First-principles data

Crystal & Symmetry & Theory & Long-wavelength refractive index & ε$_{inf}$ & Real refractive index (589 nm) & Double refraction at long wavelengths & Birefringence value (Δn) at λ = 589 nm & V$_{d}$ \\
\hline
CuCoP2O7 & P1 & r2SCAN+U shifted to the HSE06 gap & 1.77 & 3.12 & 1.81 & 0.136 & 0.175 & 18 \\
ordered In$_{0.5}$Ga$_{0.5}$Cl$_{2}$ & No. 62 & r2SCAN+rVV10 shifted to the HSE06 gap & 1.86 & 3.46 & 1.91 & 0.044 & 0.049 & 25 \\